DFT results

Within r²SCAN+rVV10//rev-vdW-DF2, Cu(dmap)2 adsorbed on Al-terminated θ-CuAl2(001) precovered with 1.6 dmap per nm² (1.83 nm² cell, dmap: 1-dimethylamino-2-propoxide) (remark: the same calculation in rev-vdW-DF2 missed its lab check on clean surfaces; the layer rearranges into a higher form than its reference, and a lower one may exist) is found to have an adsorption energy E_ads (negative = bound) of -3.18 eV and an adsorption energy relative to that on the clean surface (positive = destabilized) of 1.44 eV. hydrogen interstitial (H_i) in amorphous In-Zn oxide with In:Zn = 1:2 (E_F = E_CBM, μ = ½E(H2)) was studied in HSE06 (relaxed in HSE06) (remark: a learned potential made the glass; not checked against measurements; some of its traps are shallow in r2SCAN, and may ionise in a larger cell), where its site-to-site variation (standard deviation) of ΔH_f for the defect with charge -1 equals 0.44 eV and its site-to-site spread (1σ) in the formation energy of the -1 state with only the hydride counted for the -1 state equals 0.38 eV. Within CCSD(T)//ωB97X-D3(BJ), dissociative electron attachment to gas-phase GaH(OH)2 yielding Ga(OH)2⁻ + H (remark: not checked against measurements) is found to have a minimum energy thermochemically required for the reaction at 0 K of 1.34 eV. initially clean Ge(100)-p(2×2) with buckled dimers after adsorption of 3.1 Cl atoms per nm² (1.28 nm^2 surface supercell) was studied in r²SCAN+rVV10, where its number of back bonds broken in the simulation cell equals 0.0. Within r2SCAN, an extra Zn atom in FSG dielectric (SiOF) (7% F) (net charge 0, mean of per-cell minimum-energy sites) (remark: the glass is a bond-switching model) is found to have a Bader charge on the Zn atom of 0.10 e and a net magnetic moment (spin) of 0 Bohr magnetons. gaseous [(NbF5)2]⁻ (doublet, anion of: niobium pentafluoride dimer) was studied in ωB97X-D3(BJ), where its min. signed Hirshfeld charge on one Nb atom equals 0.79 e, its highest Hirshfeld charge on any Nb atom equals 1.02 e, its min. signed Hirshfeld charge on one F atom equals -0.34 e, its highest Hirshfeld charge on any F atom equals -0.24 e, its lowest Hirshfeld atomic spin density among the Nb atoms equals 0.01 and its highest Hirshfeld atomic spin density on any Nb atom equals 0.83. wurtzite-structure GaN with 16.7% of its cation sites occupied by Y ((0001) film biaxially strained by +2%, one Ga40Y8N48 SQS, P reversal in 48 f.u., lowest path found, path unconstrained) was studied in r²SCAN+rVV10 (remark: not checked against measurements), where its ferroelectric switching barrier equals 80.9 meV per formula unit. Within HSE06 on r²SCAN geometries, an In atom (bonded to 5 O at 2.07 to 2.19 Å) in amorphous form of In2O3 (sample 2, generated by quenching, no defect introduced) (remark: such values missed their lab check, which had only other elements; a learned potential made the glass) is found to have a ¹¹⁵In quadrupolar coupling constant C_Q of 183 MHz. A substitutional P impurity at the Zn site in wurtzite ZnO (charge state +3, free-carrier scattering neglected, defect concentration 1 × 10²⁰ cm⁻³, directionally averaged) was studied in r²SCAN + T-matrix and Boltzmann transport (remark: this method missed its lab check on dopants that give free carriers; the defect's scattering is probably a little low), where its lattice thermal conductivity at room temperature with defect scattering from force-constant changes only equals 23.1 W m-1 K-1. a zero-bias MIM junction of FE Hf0.5Zr0.5O2(001) (Pca2_1) with W(110) on both sides (8 cation layers thick, ordered alloy, bcc W strained to match the film, abrupt single-domain model, polarization referenced to cubic fluorite, top interface with all outermost cations replaced by Al and 1/2 O removed per outermost cation, polarization pointing toward that interface) was studied in LDA on r²SCAN+rVV10 geometries (remark: not checked against measurements), where its out-of-plane internal field E_int in the film (positive if parallel to the polarization) equals -0.8 MV/cm. Within rev-vdW-DF2, the band of the skeletal bend at CH bonded to two C and Hf (the lower in wavenumber of 2 such; 2 modes per cell) at the reacting site before the step O-Hf(C5H5)(NMe2)2* → O-HfH(C5H5)(NMe2)* + MeN=CH2 (earlier: HfCp(NMe2)3 binds at O-H and loses NMe2 as HNMe2) on hydroxylated α-cristobalite SiO2(101) (single silanols, 4.9 OH/nm²) (supercell cross-section 1.6 nm²) (remark: not checked against measurements) is found to have an absolute IR intensity A per cell (E-field perpendicular to the surface) of 0.3 km/mol. A free-standing 0.18 nm thick (010) film of Ni2Si in Pnma (1 ML thick) was studied in r2SCAN (remark: magnetic here, unlike the bulk, perhaps spuriously), where its maximum atomic magnetic moment equals 0.80 Bohr magnetons, its algebraically smallest magnetic moment on any atom (largest moment defined as positive) equals -0.06 Bohr magnetons and its net total of the atom-resolved magnetic moments (6-atom cell) equals 1.44 Bohr magnetons.